When AlBNAs (P-6m2) is calculated with PET-MAD-S 1.6+D3(BJ) (machine-learned potential) (remark: doubtful: it relaxed to a cell whose proportions differ from the given one's by over 8%; without LO-TO splitting), the ω_max(Γ) is 951 cm-1.